gas-phase ion-pair formation e⁻ + CuCp(C2H4) → CuCp⁻ + C2H4⁺ + e⁻ / CCSD(T)//ωB97X-D3(BJ) (remark: not checked against measurements; a structure keeps a stray imaginary mode) / thermochemical threshold energy at 0 K: 11.62 eV
gas-phase dissociative ionization e⁻ + SbH2(NHtBu) → SbH(NHtBu) + H⁺ + 2 e⁻ / B2GP-PLYP-D3(BJ)//ωB97X-D3(BJ) (remark: not checked against measurements) / thermochemical threshold energy at 0 K: 16.14 eV
gas-phase electron-impact dissociative ionization e + Cr(CO)4(PH3) → Cr(CO)3(PH3)⁺ + CO + 2e / r2SCAN-D4//ωB97X-D3(BJ) (remark: not checked against measurements; a ground state's spin is unsure) / thermochemical threshold energy at 0 K: 8.85 eV
gas-phase dissociative ionization e⁻ + GeCl(NMe2)2 → GeCl(NMe2) + NMe2⁺ (rearranged) + 2 e⁻ / PBE0-D3(BJ)//ωB97X-D3(BJ) (remark: not checked against measurements) / thermochemical threshold energy at 0 K: 6.81 eV
gas-phase ion-pair formation e⁻ + AsMe2(NEt2) → AsMe2⁻ + NEt2⁺ (rearranged) + e⁻ / ωB97M-V//ωB97X-D3(BJ) (remark: not checked against measurements) / thermochemical threshold energy at 0 K: 6.81 eV
gas-phase dissociative ionization e⁻ + Mo(NMe2) → Mo + NMe2⁺ (rearranged) + 2 e⁻ / CCSD(T)//ωB97X-D3(BJ) (remark: not checked against measurements) / thermochemical threshold energy at 0 K: 7.97 eV
gas-phase dissociative ionization e⁻ + GaMe2(iPr-amd) → GaMe(iPr-amd) + CH3⁺ + 2 e⁻, iPr-amd: N,N'-diisopropylacetamidinato / B2GP-PLYP-D3(BJ)//ωB97X-D3(BJ) (remark: not checked against measurements) / thermochemical threshold energy at 0 K: 13.08 eV
gas-phase dissociative ionization e⁻ + Nb(NMe2)4 → Nb(NMe2)3 + NMe2⁺ (rearranged) + 2 e⁻ / ωB97M-V//ωB97X-D3(BJ) (remark: not checked against measurements) / thermochemical threshold energy at 0 K: 9.33 eV
DD process e⁻ + WCl5(NC5H5) → WCl5⁻ + NC5H5⁺ + e⁻ in the gas phase, py: pyridine / B2GP-PLYP-D3(BJ)//ωB97X-D3(BJ) (remark: not checked against measurements) / thermochemical threshold energy at 0 K: 7.30 eV
gas-phase ion-pair formation e⁻ + CoCp(CO)(thf) → Co(CO)(thf)⁺ + Cp⁻ + e⁻, thf: tetrahydrofuran / B2GP-PLYP-D3(BJ)//ωB97X-D3(BJ) (remark: not checked against measurements; the double hybrid and the other functionals disagree; a ground state's spin is unsure; spin-contaminated) / thermochemical threshold energy at 0 K: 6.10 eV
gas-phase dissociative electron attachment e⁻ + W(CO)4(NCMe) → W(CO)4⁻ + MeCN, NCMe: acetonitrile / ωB97M-V//ωB97X-D3(BJ) (remark: not checked against measurements) / thermochemical threshold energy at 0 K: -0.19 eV
gas-phase dissociative ionization e⁻ + MgCp(SiH3) → Mg(SiH3)⁺ + Cp + 2 e⁻ / PBE0-D3(BJ)//ωB97X-D3(BJ) (remark: not checked against measurements) / thermochemical threshold energy at 0 K: 10.07 eV
dissociative electron attachment to gas-phase WF5(OH) yielding F⁻ and WF4(OH) / CCSD(T)//ωB97X-D3(BJ) (remark: not checked against measurements) / thermochemical threshold energy at 0 K: 1.41 eV
gas-phase dissociative electron attachment e⁻ + Co(CO)2(NO)(NCMe) → Co(CO)(NO)(NCMe)⁻ (rearranged) + CO, NCMe: acetonitrile / PBE0-D3(BJ)//ωB97X-D3(BJ) (remark: not checked against measurements; the double hybrid and the other functionals disagree) / thermochemical threshold energy at 0 K: 0.21 eV
gas-phase dissociative electron attachment e⁻ + Cr(CO)4(NCMe) → Cr(CO)4⁻ + MeCN, NCMe: acetonitrile / ωB97M-V//ωB97X-D3(BJ) (remark: not checked against measurements) / thermochemical threshold energy at 0 K: -0.21 eV
gas-phase ion-pair formation e⁻ + BMe2(OPh) → BMe(OPh)⁺ + CH3⁻ + e⁻ / ωB97M-V//ωB97X-D3(BJ) (remark: not checked against measurements) / thermochemical threshold energy at 0 K: 10.04 eV
gas-phase dissociative ionization e⁻ + GeH3(NMe2) → GeH3 + NMe2⁺ (rearranged) + 2 e⁻ / r2SCAN-D4//ωB97X-D3(BJ) (remark: not checked against measurements) / thermochemical threshold energy at 0 K: 8.71 eV
capture of a free electron by vapor-phase Cr(CO)5(PF3) with dissociation to Cr(CO)5⁻ + PF3 / ωB97M-V//ωB97X-D3(BJ) (remark: not checked against measurements) / thermochemical threshold energy at 0 K: -0.23 eV
gas-phase dissociative electron attachment e⁻ + MnCp(CO)(NH3) → MnCp(CO)⁻ + NH3 / r2SCAN-D4//ωB97X-D3(BJ) (remark: not checked against measurements; a ground state's spin is unsure) / thermochemical threshold energy at 0 K: -0.06 eV
the gas-phase dissociative ionization e⁻ + Fe(acac)3 → Fe(acac)2⁺ + acac + 2 e⁻, acac: acetylacetonato / r2SCAN-D4//ωB97X-D3(BJ) (remark: not checked against measurements) / thermochemical threshold energy at 0 K: 8.82 eV
ion-pair production in the gas phase (e + MnBr(CO)3 → CO⁺ + MnBr(CO)2⁻ + e) / CCSD(T)//ωB97X-D3(BJ) (remark: not checked against measurements; some of this molecule's thresholds have a large triples correction; a ground state's spin is unsure) / thermochemical threshold energy at 0 K: 13.46 eV
gas-phase ion-pair formation e⁻ + Sc(NEtMe)2(OH) → Sc(NEtMe)2⁺ (rearranged) + OH⁻ + e⁻ / ωB97M-V//ωB97X-D3(BJ) (remark: not checked against measurements) / thermochemical threshold energy at 0 K: 8.68 eV
gas-phase dissociative electron attachment e⁻ + Cu(MeCp)2 → Cu(MeCp)⁻ + MeCp / r2SCAN-D4//ωB97X-D3(BJ) (remark: not checked against measurements) / thermochemical threshold energy at 0 K: 1.51 eV
gas-phase dissociative electron attachment e⁻ + ScCl2(OSiMe3) → ScCl2⁻ + OSiMe3 / r2SCAN-D4//ωB97X-D3(BJ) (remark: not checked against measurements) / thermochemical threshold energy at 0 K: 4.31 eV
gas-phase dissociative ionization e⁻ + P(NMe2) → P + NMe2⁺ (rearranged) + 2 e⁻ / PBE0-D3(BJ)//ωB97X-D3(BJ) (remark: not checked against measurements) / thermochemical threshold energy at 0 K: 8.70 eV
the gas-phase dissociative ionization e⁻ + Hf(NHMe)(NMe2)3 → Hf(NMe2)3⁺ + NHMe + 2 e⁻ / r2SCAN-D4//ωB97X-D3(BJ) (remark: not checked against measurements) / thermochemical threshold energy at 0 K: 9.30 eV
gas-phase dissociative ionization e⁻ + GeH2(NMe2) → GeH2 + NMe2⁺ (rearranged) + 2 e⁻ / PBE0-D3(BJ)//ωB97X-D3(BJ) (remark: not checked against measurements) / thermochemical threshold energy at 0 K: 8.01 eV
gas-phase dissociative electron attachment e⁻ + ScCl3(SMe2) → ScCl3⁻ + Me2S / CCSD(T)//ωB97X-D3(BJ) (remark: not checked against measurements) / thermochemical threshold energy at 0 K: -0.33 eV
gas-phase ion-pair formation e⁻ + CoCp(CO)(CNMe) → CoCp(CO)⁺ + CNMe⁻ (as loosely held pieces) + e⁻, CNMe: methyl isocyanide / ωB97M-V//ωB97X-D3(BJ) (remark: not checked against measurements; far from the other functionals; the double hybrid and the other functionals disagree; a ground state's spin is unsure) / thermochemical threshold energy at 0 K: 8.57 eV
gas-phase dissociative electron attachment e⁻ + WCl5(NEt2) → WCl4(NEt2) + Cl⁻ / ωB97M-V//ωB97X-D3(BJ) (remark: not checked against measurements; far from the other functionals) / thermochemical threshold energy at 0 K: -1.66 eV
gas-phase dissociative electron attachment e⁻ + Co(EtCp)(OH) → Co(OH) + EtCp⁻ / r2SCAN-D4//ωB97X-D3(BJ) (remark: not checked against measurements) / thermochemical threshold energy at 0 K: 1.86 eV
gas-phase dissociative electron attachment e⁻ + W(CO)5(PMe3) → W(CO)4(PMe3)⁻ + CO / PBE0-D3(BJ)//ωB97X-D3(BJ) (remark: not checked against measurements) / thermochemical threshold energy at 0 K: 0.47 eV